## Cl-covered Si(001)-2×1, strained by +1.5% in its plane, reaction SiCl2(g) + Cl* → SiCl3* (insertion in a surface bond) at a surface Si atom, 2.44 nm² cell
HSE06-D3(BJ)//r2SCAN+rVV10 results
remark: not checked against measurements
activation energy from the adsorbed state: 0.30 eV
saddle-point energy relative to the separated reactants: -0.07 eV
backward reaction barrier: 1.77 eV
maximum uphill energy along the reaction pathway, from any state to any later one: 0.30 eV

## (0001) face of wurtzite-structure ZnO after hydroxylation, carrying 5.6 OH bridges per nm², O atom (in C2H6GaO; bonded to H and Ga, and to Zn of the surface) of the adsorbed product of the step O-GaEt2* + H2O → O-GaEt(OH)* + C2H6 (earlier: GaEt3 binds at O-H and loses Et as C2H6), at a coverage of 0.92/nm²
r2SCAN ΔSCF on r2SCAN+rVV10 geometries results
remark: not checked against measurements; the slab has an unscreened polarization field; the product may have lower forms
ΔBE(O 1s) vs. gas-phase H₂O (reference O bonded to 2 H): -4.91 eV
initial-state contribution to the oxygen 1s chemical shift from oxygen with 2 bonded hydrogen neighbours in H₂O vapour: -1.54 eV
O 1s final-state shift (screening part only) vs. O bonded to 2 H in H₂O(g): -3.37 eV

## a Si dangling bond (backed by two Si and one O) near the interface of SiO2 on Si(001), 1.2 Å into the Si from interface 1, total charge 0, reaction: Si• + NH3 → Si-NH2 + H
HISS results
remark: one path at one site in one model; the released atom ends up bonded, not free; an end point may not be fully relaxed; more than one step, with one saddle converged; not checked against measurements
forward energy barrier: 0.39 eV

## gaseous AsH2(NHtBu), name: (tert-butylamino)arsine
ωB97M-V//ωB97X-D3(BJ) results
remark: not checked against measurements
vertical IE: 8.71 eV

## amorphous GeS2, reaction Ge-S + H2O → Ge-OH + H-S of one molecule with one Ge-S bond, at one 2.23 Å bond picked as typical, with the attacked Ge bonded to 4 S, and the leaving S to 2 Ge at an angle of 109° to the bond
PBE0-D3(BJ) on r2SCAN+rVV10 geometries results
remark: a learned potential made the glass
calculated electronic gap of the cell at k = 0 before the gas molecule enters: 2.79 eV
calculated band gap Eg of the simulation cell (Γ point, pre-reactive complex): 3.03 eV
calculated electronic gap of the cell at k = 0 in the transition state (TS): 2.91 eV
calculated Γ-point electronic gap of the cell in the reaction's final state: 2.79 eV

## the gas-phase dissociation O2CH⁻ → CO2 + H⁻, parent molecule: the neutral radical of the formato ligand
ωB97M-V//ωB97X-D3(BJ) results
remark: not checked against measurements
ΔE_diss(0 K): 2.18 eV

## SiH₄ on GaN(0001) with Cl:top-Ga = 3:4, associative (non-dissociative) adsorption at 0.95 nm⁻²
r2SCAN+rVV10 results
remark: the slab has an unscreened polarization field
d_min(Si_ads···Cl_surf), nonbonded: 3.65 Å
largest Δr(Si–H) upon adsorption: 0.002 Å

## gaseous Bi(OMe), name: methoxobismuth
r2SCAN-D4//ωB97X-D3(BJ) results
remark: not checked against measurements
vertical IE: 7.68 eV
adiabatic IE: 7.65 eV
vertical EA: 1.06 eV
electron affinity (adiabatic): 1.23 eV
VDE (anion): 1.22 eV